First-principles data

formula	symmetry	theory	result	observed
C10H6ClNO	P21/c	r2SCAN+rVV10	distance to the next valence band 0.00 eV	-
FrNa2SbS4	I-42m	r2SCAN+rVV10	mean electron mass 1.00 m_e	-
K4V2O3(SO4)4	P-1	r²SCAN	mean Bader charge (K) 0.92 e; mean Bader charge (V) 2.28 e; mean Bader charge (S) 4.03 e; mean Bader charge (O) -1.28 e	-
Sr2VO4Cl	Pbcm	r2SCAN shifted to the HSE06 gap	refractive index at 589 nm (along a) 1.88; refractive index at 589 nm (along b) 1.84; refractive index at 589 nm (along c) 1.86	-
ordered Ge0.75Si0.25Te	Pmn21	r2SCAN+rVV10	calculated band gap 0.22 eV	-
NiRh2Zn4	I4/mmm	r²SCAN	interband ε2 (3 eV) 7.9; interband ε2 (5 eV) 8.2	-
PbLa2Br2	R-3m	r2SCAN+rVV10	field gradient Vzz (Br) -3.83 ×10²¹ V/m²; field gradient's asymmetry (Br) 0.00; quadrupole coupling size (Br) 28.6 MHz; highest NQR line (Br) 14.3 MHz	-
Y8SiTe3Se3	R-3m	r2SCAN+rVV10	field gradient Vzz (Si) 0.04 ×10²¹ V/m²; field gradient's asymmetry (Si) 0.00; field gradient Vzz (Te) -4.47 ×10²¹ V/m²; field gradient's asymmetry (Te) 0.99; field gradient Vzz (Se) 1.44 ×10²¹ V/m²; field gradient's asymmetry (Se) 0.94	-
HgPuCl6	C2/m	r2SCAN+rVV10	mean electron mass 8.70 m_e	-
Ba5Ru2O9Br2	P63/mmc	r2SCAN shifted to the HSE06 gap	refractive index at long wavelengths 1.99; electronic permittivity 3.96; refractive index at 589 nm 2.08; birefringence at long wavelengths 0.015; birefringence at 589 nm 0.018; Abbe number 12	-
CsCoCrF6	C2/m	r2SCAN+U	energy of formation -2.89 eV/atom	-
Pr2Pd2O5	P42/m	r²SCAN	volume 13.8 Å³/atom	-
Zr4FeRh	I422	r²SCAN	mean Bader charge (Zr) 0.83 e; mean Bader charge (Fe) -1.26 e; mean Bader charge (Rh) -2.05 e	-
LiSrSeCl	R-3m	r2SCAN+rVV10	energy above hull 70 meV/atom; cohesive energy 4.08 eV/atom; density 3.41 g/cm³	-
PaU4O10	I4/m	r2SCAN+U	energy of formation -3.75 eV/atom	-
ZnSc2S4	Pnma	r²SCAN	calculated band gap 1.98 eV	ZnSc2S4 (spinel, Fd-3m): band gap 2.1 eV